DFT-PBE predicts that GeMoSi (space group I4mm) has a N(E) within ~0.2 eV of E$_F$ of 0.136 states/eV per atom. DFT-PBE gives Ag$_2$In$_2$Sn (space group Cm) (+2% biaxial (100) strain at constant perpendicular cell length) (remark: doubtful: the k-mesh, or the interpolation on it, may be too coarse) a N(E) within ~0.2 eV of E$_F$ of 0.417 states/eV per atom. RPBE predicts that NiW$_5$ (space group Cmmm) (pressurized to 7.5 GPa) has a N(E) within ~0.2 eV of E$_F$ of 0.799 states/eV per atom. DFT-PBE gives Mg7V (space group Fm-3m) (remark: not the ground state) a N(E) within ~0.2 eV of E$_F$ of 0.740 states/eV per atom, a spin polarization P close to the Fermi level of 7.59 %, a Voigt–Reuss–Hill shear modulus of 14.84 GPa, a VRH Young's modulus of 39.65 GPa, an elastic stiffness coefficient c$_{11}$ of 44.01 GPa and an elastic stiffness coefficient c$_{12}$ of 38.51 GPa.